DFT results

trigonal InAlN2 in P3m1 was studied in DFT (r2SCAN), where its a-axis length equals 3.313 Å and its lattice parameter c equals 16.33 Å. Within rev-vdW-DF2, Sn incorporated on the Sc sublattice in trigonal Ge2Sc2Te5 in P-3m1 (1 in 8) is found to have an a-axis length of 4.180 Å, a lattice parameter c of 17.08 Å, an average distance from the dopant site to its 6 nearest neighbors of 3.107 Å and a relative change in volume per atom of 0.638 %. Within DFT-PBE, Si substituting for Ga in CuPt-ordered InGaAs2 in R3m (under +0.8% of biaxial strain in the (0001) plane ({111} on the underlying cubic axes), 1 in 7) is found to have an a-axis length of 4.257 Å, a lattice parameter c of 20.65 Å, an average distance from the dopant site to its 4 nearest neighbors of 2.472 Å and a relative change in volume per atom of -0.083 %. Mg incorporated on the Li sublattice (9-fold site) in hexagonal lithium antimonide (Li3Sb) in P63/mmc (4.17% Mg) was studied in DFT (LDA), where its a-axis length equals 4.581 Å, its lattice parameter c equals 8.135 Å, its average distance from the dopant site to its 9 nearest neighbors equals 2.929 Å and its relative change in volume per atom equals 0.961 %. MoVSTe3 in P3m1 was studied in PBE+D3(BJ), where its a-axis length equals 3.414 Å and its lattice parameter c equals 13.05 Å. Ti incorporated on the Ga sublattice (site 4 of 5) in trigonal InGa5P5As in P3m1 (5% Ti) was studied in DFT-PBE, where its a-axis length equals 3.980 Å, its lattice parameter c equals 19.52 Å, its average distance from the dopant site to its 4 nearest neighbors equals 2.455 Å and its relative change in volume per atom equals 0.422 %. Within DFT-PBE, orthorhombic CoCuAl2 in Pmc21 is found to have an a-axis length of 4.057 Å, a b of 5.083 Å, a lattice parameter c of 4.941 Å, a density of 5.751 g/cm³, a ⟨dNN⟩ of 2.467 Å and a shortest interatomic contact of 2.433 Å. Mn at a substitutional site in bcc molybdenum (1 in 32) was studied in DFT-PBE, where its a-axis length equals 3.157 Å, its average distance from the dopant site to its 8 nearest neighbors equals 2.736 Å and its relative change in volume per atom equals -0.591 %. Br incorporated on the Se sublattice (next to 1 Pt and 2 Sn) in monoclinic SnPtS2Se2 in Pm (1 in 8) was studied in PBE+D3(BJ), where its a-axis length equals 5.414 Å, its b equals 3.722 Å, its lattice parameter c equals 6.405 Å, its average distance from the dopant site to its 3 nearest neighbors equals 2.858 Å and its relative change in volume per atom equals 0.796 %. Within DFT (r2SCAN), O incorporated on the N sublattice (next to 1 Ge and 3 Si) in orthorhombic GeSi2N4 in Imma (1 in 16) is found to have an a-axis length of 5.605 Å, a b of 5.596 Å, a lattice parameter c of 7.934 Å, an average distance from the dopant site to its 4 nearest neighbors of 2.019 Å and a relative change in volume per atom of 1.065 %. tetragonal HfZrSi2O8 in I-4 was studied in DFT-PBE, where its a-axis length equals 4.757 Å and its lattice parameter c equals 10.58 Å. Within PBE+D3(BJ), LiBiCl4 in C2/m is found to have an a-axis length of 11.95 Å, a b of 3.926 Å, a lattice parameter c of 6.638 Å, a density of 3.870 g/cm³, a ⟨dNN⟩ of 2.628 Å and a lattice angle β of the conventional cell of 99.70 degrees. Se incorporated on the P sublattice in rhombohedral boron subphosphide (B6P) in R-3m (1 in 4) was studied in DFT (r2SCAN), where its a-axis length equals 6.008 Å, its lattice parameter c equals 12.00 Å, its average distance from the dopant site to its 3 nearest neighbors equals 1.966 Å and its relative change in volume per atom equals 2.510 %. Within DFT-PBE, monoclinic PdNiGe2 in P21/m is found to have an a-axis length of 5.609 Å, a b of 3.552 Å, a lattice parameter c of 6.103 Å, a density of 8.477 g/cm³, a ⟨dNN⟩ of 2.421 Å and a lattice angle β of the conventional cell of 90.27 degrees. Within DFT (r2SCAN), Cl incorporated on the Se sublattice (site 3 of 4) in a sheet of Sb3GaSe4Te2 (1 in 8) is found to have an a-axis length of 4.129 Å, a b of 7.193 Å, an out-of-plane distance between the outermost atoms of 7.031 Å, an average distance from the dopant site to its 3 nearest neighbors of 2.995 Å and an areal strain based on area per atom of 1.434 %. trigonal Hf3SSe5 in P3m1 was studied in PBE+D3(BJ), where its a-axis length equals 3.703 Å and its lattice parameter c equals 18.07 Å. trigonal GaAlAsSb in P3m1 was studied in DFT-PBE, where its a-axis length equals 4.211 Å, its lattice parameter c equals 6.951 Å, its density equals 4.564 g/cm³, its ⟨dNN⟩ equals 2.549 Å and its shortest interatomic contact equals 2.512 Å. Within DFT (r2SCAN), Ti2PtNiSi2 in Pmn21 is found to have an a-axis length of 3.717 Å, a b of 6.240 Å, a lattice parameter c of 7.193 Å, a density of 8.075 g/cm³, a ⟨dNN⟩ of 2.432 Å and a shortest interatomic contact of 2.347 Å. Within DFT (r2SCAN), Te incorporated on the Sb sublattice (site 1 of 3) in trigonal In2AsSb in P3m1 (1 in 9) is found to have an a-axis length of 4.501 Å, a lattice parameter c of 21.95 Å, an average distance from the dopant site to its 4 nearest neighbors of 2.927 Å and a relative change in volume per atom of 0.836 %. Within DFT-PBEsol, monoclinic Si12ON15 in Pm is found to have an a-axis length of 7.639 Å, a b of 5.850 Å and a lattice parameter c of 7.640 Å. Within PBE+D3(BJ), rhombohedral SnZnSe2 in R3m is found to have an a-axis length of 3.973 Å, a lattice parameter c of 23.43 Å, a density of 5.322 g/cm³, a ⟨dNN⟩ of 2.559 Å and a mean interlayer distance of 7.809 Å. Within DFT (r2SCAN), As incorporated on the Ge sublattice in tetragonal Si3C2Ge in I-4m2 (1 in 5) is found to have an a-axis length of 3.315 Å, an average distance from the dopant site to its 4 nearest neighbors of 2.305 Å and a relative change in volume per atom of 0.116 %. Within DFT (r2SCAN), As incorporated on the Ge sublattice in tetragonal CaPd2Ge2 in I4/mmm (1 in 10) is found to have an a-axis length of 4.309 Å, a lattice parameter c of 10.13 Å, an average distance from the dopant site to its 5 nearest neighbors of 2.542 Å and a relative change in volume per atom of 0.046 %. Bi incorporated on the P sublattice in trigonal molybdenum phosphide (MoP) in P3m1 (1 in 18) was studied in DFT-PBE, where its a-axis length equals 3.272 Å, its lattice parameter c equals 3.222 Å, its average distance from the dopant site to its 6 nearest neighbors equals 2.657 Å and its relative change in volume per atom equals 2.775 %.